Computed values

a mean-field microkinetic model on rev-vdW-DF2 (worse than guessing on published processes) predicts that the MeCpPtMe3 + H2 thermal ALD process for Pt on Pt(111) (doses: 10 Pa for 2 s then 100 Pa for 10 s, with 5 s purges) (remark: this model missed its lab check; the model has no sink for the precursor's carbon, so any that stays limits growth; no growth of Pt, with solid C favoured; that may be false, as this functional puts deposition too far uphill) has a net Pt loading per cycle at T = 100 °C of 0.026 atoms/nm² and a net Pt loading per cycle at T = 300 °C of 0.034 atoms/nm².